Formula; Space group; Theory; net magnetic moment μ [μB per atom]
Li4O(SO4); F-43m; r²SCAN+rVV10; 0.00
Au2(SO4)3; Cc; r²SCAN+rVV10; 0.00
KTl2ScCl6; Fm-3m; r²SCAN; 0.00
K3H5P4O14; C2/c; r²SCAN; 0.00
GePN3; Cc; r²SCAN; 0.00
LiPd2Cu; P4/mmm; r²SCAN; 0.00
Zr6Ni6TlPb5; C222; r²SCAN; 0.00
Hf3Pd4Bi4; I-42m; r²SCAN; 0.00